Sn<sub>5</sub>Mg [P-62m] | PBEsol | formation energy: -0.05 eV per atom
Sn2Te5 [C2/m] | PBEsol | formation energy: -0.09 eV per atom
ScPtP [F-43m] | PBEsol | formation energy: -1.14 eV per atom
AuKCsAs [Ama2] | optB88-vdW | formation energy: -0.57 eV per atom
Ti<sub>4</sub>Si<sub>3</sub>Pd [P4/mmm] | r2SCAN+SOC | formation energy: -0.60 eV per atom
HgAg<sub>2</sub>GeTeSSe<sub>2</sub> [P1] | MACE-MPA-0 (machine-learned potential) | formation energy: -0.20 eV per atom
BaAg2Al3 [P6/mmm] | HSE06 | formation energy: -0.25 eV per atom
Cd2GeTe4 [I-4] | r²SCAN | formation energy: -0.34 eV per atom
W<sub>5</sub>Ta<sub>3</sub>N<sub>8</sub> [C2/m] | PBEsol | formation energy: -0.68 eV per atom
Mg2Sc2Au3Zn [P-4m2] | r²SCAN | formation energy: -0.68 eV per atom
Ga<sub>3</sub>ScZn<sub>2</sub>O<sub>8</sub> [R-3m] | MACE-MPA-0 (machine-learned potential) | formation energy: -2.19 eV per atom
ordered MgSn<sub>0.5</sub>Ge<sub>0.5</sub>O<sub>3</sub> [R3] | LDA (remark: doubtful: it includes the strain energy of another functional's geometry) | formation energy: -2.45 eV per atom
Zn<sub>2</sub>AgAu<sub>2</sub>Ca [P-3m1] | PBEsol | formation energy: -0.41 eV per atom
InAu<sub>2</sub>Pd [P4/mmm] | HSE06 | formation energy: -0.37 eV per atom
Pt2RhCu3 [P4/mmm] | HSE06 | formation energy: -0.08 eV per atom
SnAlLa [P-6m2] | r²SCAN | formation energy: -0.68 eV per atom